Computed values

ωB97M-V/SMD//B3LYP-D4 gives the aqueous cleavage of the Ge-Si bond of GeH2-Si on an edge of a ten-atom cage cut from silicon and capped with H, as on a (100) face, with Si elsewhere (a cluster model of SiGe) by water (direct pathway with no adduct intermediate, in pure water, 3 extra water molecules treated explicitly) (remark: this method missed its lab check; rough, as its top isn't a saddle; ωB97M-V's barriers for Ge and SiGe are far above those from measured etch rates) a ΔG‡(25 °C, largest rise from reactants or any earlier minimum) of 172.8 kJ/mol and a lg(k/s⁻¹) per bond from Eyring theory in pure H2O at 25 °C of -17.5.